Computed values

r²SCAN gives W2ZnCaO8 (space group I-4) (remark: doubtful: the cell and its end members may not have kept one structure) an energy of mixing ΔE_mix (reference states: CaWO4 and ZnWO4, both in space group I41/a) of 32.58 meV atom⁻¹.